DFT results

Calculations on interstitial carbon near the 4H-SiC(1-100)/SiO2 interface (0.9 Å into the 4H-SiC from interface 1, bonded to 3 C at charge +2, bonded to 3 C + 1 Si at charge -2) with HSE06 hybrid DFT (remark: one site in one model; shallow levels aren't counted; includes a wider rearrangement of the stack; the defect moves or rebonds away from this site) yield a stable charge with the Fermi level at the VBM of 4H-SiC of 2 e and a stable charge with the Fermi level at the CBM of 4H-SiC of -1 e.